Calculated properties

Within r2SCAN+rVV10, a surface Ga atom (bonded to 3 O, and to N of the adsorbate; 0.1 Å below the adsorbate-free surface's top heavy atom) beside the adsorbed product of the step SiMe3(NMe2) → SiMe3* + NMe2* on clean (010) surface of β-Ga2O3 (areal coverage of 0.73 per square nanometer) (remark: the surface is metastable, as it has a lower form; the product may have lower forms) is found to have a d_min(Ga–O) of 1.78 Å, a max. Ga-O bond distance of 1.88 Å and a bond length between surface Ga and adsorbate N of 2.03 Å.